Calculated properties

1. ClF/α-cristobalite SiO2(101), single-silanol density 4.9 nm⁻², 0.61 intact molecules per nm²: RPBE-D3//r²SCAN+rVV10 (remark: the same calculation in r2SCAN+rVV10 missed its lab check) ΔE_ads (negative means binding) -0.36 eV
2. low-density amorphous structure of InGaZnO4 at 5.53 grams per cubic centimetre, O atom (bonded to 1 In, 2 Ga and 1 Zn; 3.22 Å from the defect) at interstitial H (charge +1; as a hydroxyl; nearest metals In at 2.6 Å, In at 2.6 Å, Zn at 2.8 Å, Ga at 3.0 Å and Ga at 3.0 Å): LAK on r²SCAN geometries (remark: such values missed their lab check; a learned potential made the glass) ¹⁷O NMR quadrupolar coupling parameter C_Q 3.69 MHz
3. 3C-SiC [F-43m, No. 216], Ga_C center, charge state -1, free-carrier scattering neglected, defect concentration 1 × 10²⁰ cm⁻³: PBEsol (partly with r²SCAN force constants) + T-matrix and Boltzmann transport (remark: the same calculation in r2SCAN missed its lab check on dopants that give free carriers) mean rate of pure mass-difference scattering of phonons by defects at 2 THz 0.37 ns⁻¹, mean rate of pure mass-difference scattering of phonons by defects at 3 THz 2.5 ns⁻¹, mean rate of pure mass-difference scattering of phonons by defects at 4 THz 13 ns⁻¹, mean rate of pure mass-difference scattering of phonons by defects at 6 THz 190 ns⁻¹, mean rate of pure mass-difference scattering of phonons by defects at 8 THz 93 ns⁻¹, mean rate of pure mass-difference scattering of phonons by defects at 12 THz 63 ns⁻¹
4. gas-phase reaction SnH3(iBu) → SnH4 + Me2C=CH2: r²SCAN-D4//PBE0-D3(BJ) (remark: not checked against measurements) Δ‡H at 298 K (one step) 287.6 kJ mol⁻¹
5. a-InGaZnO (In:Ga:Zn = 2:1:2), H atom (of a hydroxyl; nearest O at 0.971 and 2.15 Å; its O has Ga at 2.02 Å (which has 5 O), Ga at 2.02 Å (5 O), Zn at 2.29 Å (5 O)) at interstitial H (charge -1; as a hydroxyl; nearest metals Ga at 2.5 Å, Ga at 2.6 Å, Zn at 2.7 Å, Zn at 2.7 Å and Zn at 3.0 Å): HSE06 on r²SCAN geometries (remark: such values missed their lab check, which had only other elements; a learned potential made the glass; it may ionize in a larger cell; metals trap two of the electrons, and in HSE06 such forms are almost never as stable as charge +1; includes a lasting rearrangement of the glass) ²H NMR quadrupolar coupling parameter C_Q 0.281 MHz, EFG asymmetry parameter η 0.07
6. HfO2 [Pca21], interstitial Si: HSE06 (remark: a lower state may be missing; this method missed its lab check) highest stable defect charge state 4 e
7. CH3NH2 on W(110): rev-vdW-DF2 d_min(N–W), adsorbate N to surface W 2.29 Å, C–H bond length in the adsorbate 1.10 Å, C–N bond length in the adsorbate 1.48 Å, N–H bond length in the adsorbate 1.03 Å
8. Zn-Sn co-doped wurtzite AlN with 25% Zn and 25% Sn on the cation sites, no applied stress, one SQS realization with cell contents Al24Zn12Sn12N48, uniformly poled (one domain): r²SCAN+rVV10 (remark: not checked against measurements) stiffness coefficient C11 308 GPa, stiffness coefficient C12 125 GPa, stiffness coefficient C13 100 GPa, stiffness coefficient C33 319 GPa, stiffness coefficient C44 82 GPa
9. a-InGaZnO (In:Ga:Zn = 1:3:6), H atom (of a hydroxyl; nearest O at 0.982 and 1.76 Å; its O has Zn at 1.92 Å (which has 4 O), Zn at 2.05 Å (3 O)) at interstitial H (charge -1; as a hydroxyl; nearest metals Zn at 2.5 Å, Zn at 2.5 Å, Zn at 2.6 Å, Zn at 2.8 Å and Zn at 3.0 Å): r2SCAN (remark: such values missed their lab check, which had only other elements; a learned potential made the glass; it may ionize in a larger cell; metals trap two of the electrons, and in HSE06 such forms are almost never as stable as charge +1) ²H NMR quadrupolar coupling parameter C_Q 0.237 MHz, EFG asymmetry parameter η 0.07
10. bare, unpassivated (0001) surface of the α polymorph of Al2O3, F atom (bonded to Si; one of 2 alike) of intact adsorbed SiF4, coverage 0.73 × 10¹⁴ cm⁻²: r²SCAN on r²SCAN+rVV10 geometries (remark: partly dissociated, with a bond stretched by over 18%; a bond of the surface opens) Bader charge on F in the ground state -0.82 e, Bader charge of F with the core hole (hole charge included) 0.01 e, increase in the adsorbate's Bader electron population with the core hole (an overestimate of the charge transfer) 0.13
11. FeI(CO)2⁻ formation from gaseous FeI(CO)3 by electron-induced dipolar dissociation with loss of CO⁺: PBE0-D3(BJ)//ωB97X-D3(BJ) (remark: not checked against measurements; the double hybrid and the other functionals disagree; a ground state's spin is unsure) 0 K thermochemical threshold energy 12.71 eV
12. Cu [Fm-3m, No. 225], substitutional Y on the Cu site at the 1/2⟨110⟩ edge dislocation, b = 1/2⟨110⟩, line direction ⟨112⟩, slip plane (111), defect spacing of 8.7 Å along the line: RPBE on PBEsol geometries (remark: the same calculation in r2SCAN missed its lab check) segregation energy to the dislocation, sign chosen so that positive means attraction 0.77 eV
13. zinc-blende GaP, V_P-V_Ga associate, charge -3, spin 1/2, about Cs symmetry, nucleus: P with 4 Ga at 2.34 to 2.42 Å, 5.77 Å from the atom with the most spin, mean of 2 alike: PBEsol on HSE06 geometries Voronoi spin population of the atom 0.034 electrons
14. the gas-phase dissociative electron attachment e⁻ + MnOCl → MnCl + O⁻: ωB97M-V//ωB97X-D3(BJ) (remark: not checked against measurements; spin-contaminated) 0 K thermochemical threshold energy 2.57 eV
15. orthorhombic Hf0.5Zr0.5O2(100) film on an amorphous SiO2 substrate, Zr atom (bonded to 7 O at 1.97 to 2.67 Å; 2.6 Å from the defect's centre; 1.2 Å into the orthorhombic Hf0.5Zr0.5O2 from the interface) at interstitial H (charge +1; 0.4 Å into the orthorhombic Hf0.5Zr0.5O2 from the interface) in a stack: r²SCAN ΔSCF on HSE06 geometries (remark: atoms' shifts narrowly missed their lab check; one small model of the interface; the alloy is an ordered stand-in) change in the same atom's Zr 3d binding energy on introducing the defect 0.44 eV
16. clean (110) surface of RuAl, surface Ru atom (bonded to 6 Al and 4 Ru, and to Al of the adsorbate; level with the adsorbate-free surface's top heavy atom) beside reacted AlMe2Cl (split into C2H6Al (on Ru) and Cl (on Al and Ru)), coverage 1.00 × 10¹⁴ cm⁻²: r²SCAN on r²SCAN+rVV10 geometries (remark: other products may be lower) Bader charge on Ru in the ground state -2.23 e, Bader charge of Ru with the core hole (hole charge included) -1.96 e
17. alpha-Pt2Si: r²SCAN+rVV10//rev-vdW-DF2 ΔH_f(298 K), harmonic approximation -0.751 eV per atom
18. a free-standing (100) film of 6 cation layers cut from polar orthorhombic (Pca21) Hf0.5Zr0.5O2, polar axis c, Hf and Zr in alternate planes, 1×2 cell, bare, doped with 1 Si for Hf per 51 Å² cell, dopants in the outermost cation layer at the face with the lower vacuum level before doping: LDA on r²SCAN+rVV10 geometries (remark: not checked against measurements; the doped film is only metastable) dissolution energy of SiO2 (α-cristobalite) with formation of monoclinic HfO2 -0.078 eV per Si, change in the vacuum-level step ΔE_vac due to doping (high-E_vac minus low-E_vac surface, labeled before doping) 0.05 eV
19. a-InGaZnO (In:Ga:Zn = 1:1:2), O atom (bonded to 2 In and 1 Ga; 3.72 Å from the defect) at interstitial H (charge -1; as a hydroxyl; nearest metals Zn at 2.3 Å, Zn at 2.4 Å, In at 2.5 Å, Ga at 2.6 Å and Ga at 2.8 Å): r2SCAN (remark: such values missed their lab check; a learned potential made the glass; it may ionize in a larger cell; metals trap two of the electrons, and in HSE06 such forms are almost never as stable as charge +1) ¹⁷O NMR quadrupolar coupling parameter C_Q 5.22 MHz, EFG asymmetry parameter η 0.16
20. clean Si(001)-2x1, reaction SiH3Cl(g) → SiH2Cl* + H* (dissociative adsorption) at the two atoms of one dimer (bare Si and bare Si), 2.36 nm² surface cell: r²SCAN+rVV10 (remark: this method missed its lab check on barriers) activation barrier from the adsorbed state 0.09 eV, energy of the transition state above the separated reactants -0.39 eV, reverse reaction barrier 1.96 eV
21. unsaturated Si bond with three Si back-bonds near the SiO2/Si0.75Ge0.25(001) interface, Si0.75Ge0.25 being strained to Si, 0.8 Å into the Si0.75Ge0.25 from interface 2, total charge 0, reaction: Si-H → H in one of that atom's back bonds: HSE06 + transition-state theory with a kT/h prefactor (remark: one path at one site in one model; this method missed its lab check) log₁₀ of the forward reaction rate (s⁻¹) including zero-point energy at 125 °C -8.4, log₁₀ of the forward reaction rate (s⁻¹) including zero-point energy at 400 °C 0.5, log10 k_−1 (k_−1 in s⁻¹, reverse step, ZPE-corrected) at 125 °C 9.4, log10 k_−1 (k_−1 in s⁻¹, reverse step, ZPE-corrected) at 400 °C 11.1
22. Si(110), with one H on each top Si atom versus amorphous SiO2 with 4.1 OH per nm², initial uptake of SiHCl3 with no inhibitor, under 10 Pa of precursor: transition-state theory on ωB97M-V//r²SCAN+rVV10 (no better than guessing on published processes) (remark: r2SCAN+rVV10 missed its lab check on sticking probabilities; first steps on ideal surfaces, not a film's selectivity; one patch of a glass that a learned potential made; the limits are for a further step that takes 1 s or no time; the slab has a lower form; this approach missed its lab check on selectivity) lower limit of log10 of the uptake rate on H-terminated Si(110) over that on SiO2 (400 °C) -15.8, lower limit of log10 of the uptake rate on H-terminated Si(110) over that on SiO2 (500 °C) -13.5, lower limit of log10 of the uptake rate on H-terminated Si(110) over that on SiO2 (600 °C) -11.8, upper limit of log10 of the uptake rate on H-terminated Si(110) over that on SiO2 (400 °C) -10.4, upper limit of log10 of the uptake rate on H-terminated Si(110) over that on SiO2 (500 °C) -8.8, upper limit of log10 of the uptake rate on H-terminated Si(110) over that on SiO2 (600 °C) -7.6
23. adsorbed layer of CH on Si-terminated CoSi2(111), surface cell area 1.12 nm²: r²SCAN+rVV10//rev-vdW-DF2 (remark: not checked against measurements; the surface itself rearranges; lies above a mixture of thinner and denser layers in rev-vdW-DF2) E_f per adsorbate at 3.6 nm⁻² (average, referenced to CH4(g) and H2(g)) 1.73 eV, E_f per adsorbate at 5.4 nm⁻² (average, referenced to CH4(g) and H2(g)) 1.67 eV
24. the reaction Ru(cod)(CO)3* → Ru(cod)(CO)2* + CO* on Ru(0001), cod: 1,5-cyclooctadiene: harmonic transition-state theory on optB88-vdW//rev-vdW-DF2 (remark: the same calculation in rev-vdW-DF2 missed its lab check on barriers; the saddle is mainly another motion than the bond's breaking) log10 of the reverse rate constant in s⁻¹ at 300 °C, per site at unit coverages 8.1, log10 of the reactive sticking coefficient at 300 °C 0.0